Simulation summary

| crystal | space group | case | method | theoretical band gap [eV] |
|---|---|---|---|---|
| Ti$_{5}$AuIn$_{4}$(101) surface | P4/mmm, #123 | 11.7 Å thin film | r2SCAN | 0.0 |